In2Al2As2SbP (Pm) was studied in PBE, where its modulus of rigidity (Hill average) equals 30.68 GPa, its isotropic Young's modulus in the Voigt–Reuss–Hill (VRH) scheme equals 77.72 GPa, its max. Γ phonon freq. (computed cell) equals 377.6 cm^-1, its mixing enthalpy with respect to Pmn21 InAlAsSb and Pmn21 InAlAsP equals 18.78 meV atom⁻¹, its VRH Poisson's ratio equals 0.267 and its Vickers hardness predicted by an empirical model equals 4.633 GPa.
tetragonal Ba₄O₁₂Sn₂TiZr (I4/mmm) was studied in rigid-ion Morse (force field), where its modulus of rigidity (Hill average) equals 91.87 GPa, its isotropic Young's modulus in the Voigt–Reuss–Hill (VRH) scheme equals 231.6 GPa, its max. Γ phonon freq. (computed cell) equals 825.8 cm^-1, its mixing enthalpy with respect to P4/mmm Ba₂TiSnO₆ and P4/mmm Ba₂ZrSnO₆ equals -4.483 meV atom⁻¹, its VRH Poisson's ratio equals 0.261 and its longitudinal wave velocity of the polycrystalline aggregate equals 6.516 km/s.
Within SevenNet-0 (machine-learned potential), NaAgRe2O8 (I-4) is found to have a modulus of rigidity (Hill average) of 8.61 GPa, an isotropic Young's modulus in the Voigt–Reuss–Hill (VRH) scheme of 23.45 GPa, a max. Γ phonon freq. (computed cell) of 926.3 cm^-1, a mixing enthalpy with respect to I41/a AgReO₄ and I41/a NaReO₄ of -3.488 meV atom⁻¹, a VRH Poisson's ratio of 0.363 and a longitudinal wave velocity of the polycrystalline aggregate of 2.612 km/s.
tetragonal CoFe₂Ni₂ (I4/mmm) was studied in MACE-MPA-0 (machine-learned potential), where its modulus of rigidity (Hill average) equals 52.30 GPa, its isotropic Young's modulus in the Voigt–Reuss–Hill (VRH) scheme equals 141.5 GPa, its elastic stiffness constant C11 equals 280.4 GPa, its elastic stiffness constant C12 equals 54.96 GPa, its elastic stiffness constant C13 equals 139.9 GPa and its elastic stiffness constant C33 equals 211.5 GPa.
orthorhombic Co₃Fe₂MnP₃ (Amm2) was studied in PET-OMat-S (machine-learned potential), where its modulus of rigidity (Hill average) equals 98.49 GPa, its isotropic Young's modulus in the Voigt–Reuss–Hill (VRH) scheme equals 253.7 GPa, its max. Γ phonon freq. (computed cell) equals 434.6 cm^-1, its mixing enthalpy with respect to P6̄2m MnCoP and P6̄2m FeCoP equals 1.952 meV atom⁻¹, its VRH Poisson's ratio equals 0.288 and its longitudinal wave velocity of the polycrystalline aggregate equals 6.731 km/s.
Within PBE+D3(BJ), tetragonal ordered Zn₀.₅Cd₀.₅Se (P4̄m2) is found to have a modulus of rigidity (Hill average) of 15.40 GPa and an isotropic Young's modulus in the Voigt–Reuss–Hill (VRH) scheme of 39.46 GPa.
Within PET-MAD-S 1.6 (machine-learned potential), monoclinic Cs₂HfS₃ (P2₁/m) is found to have a modulus of rigidity (Hill average) of 10.79 GPa and an isotropic Young's modulus in the Voigt–Reuss–Hill (VRH) scheme of 29.18 GPa.
Ba3SrSi8 (R32) was studied in r2SCAN+rVV10, where its modulus of rigidity (Hill average) equals 39.33 GPa, its isotropic Young's modulus in the Voigt–Reuss–Hill (VRH) scheme equals 96.89 GPa, its max. Γ phonon freq. (computed cell) equals 381.5 cm^-1, its mixing enthalpy with respect to P4332 BaSi₂ and P4332 SrSi₂ equals 1.256 meV atom⁻¹, its VRH Poisson's ratio equals 0.232 and its longitudinal wave velocity of the polycrystalline aggregate equals 5.267 km/s.
Within SevenNet-0 (machine-learned potential), orthorhombic ordered Mg₀.₂Zn₀.₈O (Imm2) is found to have a modulus of rigidity (Hill average) of 38.75 GPa, an isotropic Young's modulus in the Voigt–Reuss–Hill (VRH) scheme of 105.4 GPa and a VRH Poisson's ratio of 0.361.
hexagonal MoN₃W₂ (P6̄m2) was studied in SevenNet-l3i5 (machine-learned potential), where its modulus of rigidity (Hill average) equals 98.71 GPa, its isotropic Young's modulus in the Voigt–Reuss–Hill (VRH) scheme equals 272.4 GPa, its elastic stiffness constant C11 equals 521.1 GPa, its elastic stiffness constant C12 equals 300.4 GPa, its elastic stiffness constant C13 equals 282.7 GPa and its elastic stiffness constant C33 equals 625.5 GPa.
Within PET-MAD-S 1.6 (machine-learned potential), orthorhombic ordered W₀.₇₅Mo₀.₂₅Si₂ (Cmmm) is found to have a modulus of rigidity (Hill average) of 175.1 GPa and an isotropic Young's modulus in the Voigt–Reuss–Hill (VRH) scheme of 406.7 GPa.
Within PET-OMat-S (machine-learned potential), trigonal Ag₅Hg (P3m1) is found to have a modulus of rigidity (Hill average) of 18.55 GPa, an isotropic Young's modulus in the Voigt–Reuss–Hill (VRH) scheme of 51.45 GPa, an elastic stiffness constant C11 of 97.71 GPa, an elastic stiffness constant C12 of 68.43 GPa, an elastic stiffness constant C13 of 56.84 GPa and an elastic stiffness constant C33 of 121.3 GPa.
triclinic Ge₂MgO₅ (P1̄) was studied in MACE-MPA-0 (machine-learned potential), where its modulus of rigidity (Hill average) equals 78.90 GPa, its isotropic Young's modulus in the Voigt–Reuss–Hill (VRH) scheme equals 198.8 GPa, its max. Γ phonon freq. (computed cell) equals 776.9 cm^-1, its VRH Poisson's ratio equals 0.260, its longitudinal wave velocity of the polycrystalline aggregate equals 7.039 km/s and its polycrystalline transverse sound velocity equals 4.008 km/s.
Within PET-OMAD-S (machine-learned potential), ZrSnS4 (Imma) is found to have a modulus of rigidity (Hill average) of 26.92 GPa, an isotropic Young's modulus in the Voigt–Reuss–Hill (VRH) scheme of 66.37 GPa, a VRH Poisson's ratio of 0.233, a longitudinal wave velocity of the polycrystalline aggregate of 4.350 km/s, a polycrystalline transverse sound velocity of 2.568 km/s and a Debye temperature derived from elastic moduli of 298.2 K.
Within PET-OMat-S (machine-learned potential), monoclinic AsGe₂P₃Zn₂ (C2) is found to have a modulus of rigidity (Hill average) of 46.23 GPa, an isotropic Young's modulus in the Voigt–Reuss–Hill (VRH) scheme of 113.4 GPa, a max. Γ phonon freq. (computed cell) of 365.1 cm^-1, a mixing enthalpy with respect to I4̄2d ZnGeAs₂ and I4̄2d ZnGeP₂ of 4.774 meV atom⁻¹, a VRH Poisson's ratio of 0.227 and a longitudinal wave velocity of the polycrystalline aggregate of 5.486 km/s.
Within PET-OMat-S (machine-learned potential), orthorhombic AgCu₃In₃Sn (Pmm2) is found to have a modulus of rigidity (Hill average) of 20.54 GPa, an isotropic Young's modulus in the Voigt–Reuss–Hill (VRH) scheme of 55.59 GPa, a max. Γ phonon freq. (computed cell) of 178.8 cm^-1, a mixing enthalpy with respect to Pmm2 Cu₄In₃Sn and Pmm2 Ag₄In₃Sn of 19.52 meV atom⁻¹, a VRH Poisson's ratio of 0.353 and a longitudinal wave velocity of the polycrystalline aggregate of 3.322 km/s.
tetragonal GeSiW (I4mm) was studied in PBEsol, where its modulus of rigidity (Hill average) equals 167.3 GPa, its isotropic Young's modulus in the Voigt–Reuss–Hill (VRH) scheme equals 396.8 GPa, its elastic stiffness constant C11 equals 384.8 GPa, its elastic stiffness constant C12 equals 134.3 GPa, its elastic stiffness constant C13 equals 101.0 GPa and its elastic stiffness constant C33 equals 454.0 GPa.
monoclinic FePtSi₂ (P2₁) was studied in PET-OMat-S (machine-learned potential), where its modulus of rigidity (Hill average) equals 58.47 GPa, its isotropic Young's modulus in the Voigt–Reuss–Hill (VRH) scheme equals 159.6 GPa, its VRH Poisson's ratio equals 0.365, its longitudinal wave velocity of the polycrystalline aggregate equals 5.223 km/s, its polycrystalline transverse sound velocity equals 2.409 km/s and its Debye temperature derived from elastic moduli equals 346.7 K.
orthorhombic Ag₂BaGeSe₄ (I222) was studied in r2SCAN+D3(BJ)-ATM, where its modulus of rigidity (Hill average) equals 16.04 GPa, its isotropic Young's modulus in the Voigt–Reuss–Hill (VRH) scheme equals 42.39 GPa, its VRH Poisson's ratio equals 0.321, its longitudinal wave velocity of the polycrystalline aggregate equals 3.241 km/s, its polycrystalline transverse sound velocity equals 1.663 km/s and its Debye temperature derived from elastic moduli equals 185.9 K.
rhombohedral HfO₁₄Y₄Zr₃ (R3̄m) was studied in SevenNet-l3i5 (machine-learned potential), where its modulus of rigidity (Hill average) equals 86.17 GPa, its isotropic Young's modulus in the Voigt–Reuss–Hill (VRH) scheme equals 220.3 GPa, its max. Γ phonon freq. (computed cell) equals 764.1 cm^-1, its mixing enthalpy with respect to Fd3̄m Y₂Hf₂O₇ and Fd3̄m Y₂Zr₂O₇ equals -0.112 meV atom⁻¹, its VRH Poisson's ratio equals 0.278 and its longitudinal wave velocity of the polycrystalline aggregate equals 6.968 km/s.
monoclinic GeN₈Si₃Sn₂ (Pm) was studied in PET-MAD-S 1.6+D3(BJ) (machine-learned potential), where its modulus of rigidity (Hill average) equals 74.57 GPa and its isotropic Young's modulus in the Voigt–Reuss–Hill (VRH) scheme equals 192.1 GPa.
Within MACE-MPA-0 (machine-learned potential), rhombohedral AlIn₃NSb₃ (R3m) is found to have a modulus of rigidity (Hill average) of 16.08 GPa, an isotropic Young's modulus in the Voigt–Reuss–Hill (VRH) scheme of 43.69 GPa, a max. Γ phonon freq. (computed cell) of 550.5 cm^-1 and a mixing enthalpy with respect to P4̄3m In₄Sb₃N and P4̄3m Al₄Sb₃N of -15.26 meV atom⁻¹.
Within PET-OMAD-S+D3(BJ) (machine-learned potential), monoclinic Br₃Cl₃CsPdRb (C2) is found to have a modulus of rigidity (Hill average) of 9.92 GPa, an isotropic Young's modulus in the Voigt–Reuss–Hill (VRH) scheme of 25.26 GPa, a max. Γ phonon freq. (computed cell) of 336.3 cm^-1, a VRH Poisson's ratio of 0.274, a longitudinal wave velocity of the polycrystalline aggregate of 2.649 km/s and a polycrystalline transverse sound velocity of 1.478 km/s.
orthorhombic ordered Sn₀.₂Si₀.₈C (Imm2) was studied in PET-OMAD-S (machine-learned potential), where its modulus of rigidity (Hill average) equals 142.8 GPa, its isotropic Young's modulus in the Voigt–Reuss–Hill (VRH) scheme equals 343.6 GPa and its max. Γ phonon freq. (computed cell) equals 845.4 cm^-1.